Simulation summary

ThGeSe [I4/mmm, tetragonal]; r2SCAN; worst-axis ρ$_{0λ}$: 273 ×10⁻¹⁶ Ω m²
La$_3$Co$_4$Al$_2$ [C2/m, monoclinic]; r2SCAN; worst-axis ρ$_{0λ}$: 37.6 ×10⁻¹⁶ Ω m²; current spin polarisation P: 47 %
BiMg$_2$IrO$_8$ [Cmmm, orthorhombic]; r2SCAN; worst-axis ρ$_{0λ}$: 151 ×10⁻¹⁶ Ω m²
TiNb2C2 [C2/c]; r2SCAN; worst-axis ρ$_{0λ}$: 24.6 ×10⁻¹⁶ Ω m²
Mg$_2$Ag$_4$In [P1, triclinic]; r2SCAN; worst-axis ρ$_{0λ}$: 16.1 ×10⁻¹⁶ Ω m²
CaY$_2$Au$_4$Al [R-3m, rhombohedral]; r2SCAN; worst-axis ρ$_{0λ}$: 20.4 ×10⁻¹⁶ Ω m²
Ag5CuSe4 [Immm]; r2SCAN; worst-axis ρ$_{0λ}$: 37.0 ×10⁻¹⁶ Ω m²
Mg$_6$PdCu$_2$ [Immm, orthorhombic]; r2SCAN; worst-axis ρ$_{0λ}$: 15.2 ×10⁻¹⁶ Ω m²
Zn$_2$GaSiAs$_4$ [I-42m, tetragonal]; r2SCAN; worst-axis ρ$_{0λ}$: 32.3 ×10⁻¹⁶ Ω m²
VRh8Ga2 [C2/m]; r2SCAN; worst-axis ρ$_{0λ}$: 18.9 ×10⁻¹⁶ Ω m²
Sr$_2$Ag$_4$Sn$_3$Ge [P-4m2, tetragonal]; r2SCAN; worst-axis ρ$_{0λ}$: 21.7 ×10⁻¹⁶ Ω m²
Lu6Ni2Sn [Immm]; r2SCAN; worst-axis ρ$_{0λ}$: 49.0 ×10⁻¹⁶ Ω m²
MgAg$_2$Au [I-4m2, tetragonal]; r2SCAN; worst-axis ρ$_{0λ}$: 9.61 ×10⁻¹⁶ Ω m²
Sc$_6$SeS$_5$ [C2/m, monoclinic]; r2SCAN; worst-axis ρ$_{0λ}$: 21.8 ×10⁻¹⁶ Ω m²
La$_8$Sb$_5$Te [I-4, tetragonal]; r2SCAN+rVV10; worst-axis ρ$_{0λ}$: 30.9 ×10⁻¹⁶ Ω m²; current spin polarisation P: -12 %
Sr$_2$Pd$_3$ZnAs$_4$ [P-4m2, tetragonal]; r2SCAN; worst-axis ρ$_{0λ}$: 58.5 ×10⁻¹⁶ Ω m²